We ran r2SCAN+rVV10 on La3AlBr3 (#221) and found that its volume is 33.1 Å³ per atom.
When K2NaCoF6 (#71) is calculated with r2SCAN+U, the density is 3.25 g/cm³.